Calculated properties

monoclinic ZrO2(-111) hydroxylated to 4.5 bridged OH groups/nm², C atom (in C12H29N3Ta; bonded to N and 3 C) of the adsorbed product of the step O-H* + Ta(NtBu)(NEt2)3 → O-Ta(NtBu)(NEt2)2* + HNEt2, adsorbed at a surface density of 0.75 × 10¹⁴ per cm² / r2SCAN on r2SCAN+rVV10 geometries (remark: the product may have lower forms) / Bader atomic charge q(C) in the electronic ground state: 0.44 e / C Bader charge (core-hole state, incl. hole charge): -0.67 e / extra electrons in the adsorbate's Bader volumes with the core hole relative to the ground state (overestimate of charge transfer): 0.19
(101) surface of α-cristobalite SiO2 bearing 2.4 trimethylsiloxy and 2.4 OH groups per square nanometer, C atom (in a molecule with no bond to the surface; bonded to 3 H and O; one of 3 alike) of intact adsorbed Si(nPr)(OMe)3, adsorbed at a surface density of 0.61 × 10¹⁴ per cm² / r2SCAN on r2SCAN+rVV10 geometries (remark: one of several forms of this termination) / Bader atomic charge q(C) in the electronic ground state: 0.51 e / C Bader charge (core-hole state, incl. hole charge): -0.61 e / extra electrons in the adsorbate's Bader volumes with the core hole relative to the ground state (overestimate of charge transfer): 0.08 / CLS_max − CLS_min for C 1s over like atoms (initial state): 0.49 eV
β-Si3N4 (0001) facet functionalized with NH2 at 6.0/nm² and NH at 6.0/nm², C atom (in C4FeO4; bonded to O and Fe; one of 4 alike) of the adsorbed product of the step Fe(CO)5 → Fe(CO)4* + CO, adsorbed at a surface density of 0.67 × 10¹⁴ per cm² / r2SCAN on r2SCAN+rVV10 geometries (remark: the product may have lower forms) / Bader atomic charge q(C) in the electronic ground state: 0.88 e / CLS_max − CLS_min for C 1s over like atoms (initial state): 0.45 eV
monoclinic HfO2(001) hydroxylated to 7.6 bridged OH groups/nm², C atom (bonded to H, O and 2 C) of intact adsorbed iPrOH, adsorbed at a surface density of 0.95 × 10¹⁴ per cm² / r2SCAN on r2SCAN+rVV10 geometries / Bader atomic charge q(C) in the electronic ground state: 0.45 e / C Bader charge (core-hole state, incl. hole charge): -0.59 e / extra electrons in the adsorbate's Bader volumes with the core hole relative to the ground state (overestimate of charge transfer): 0.11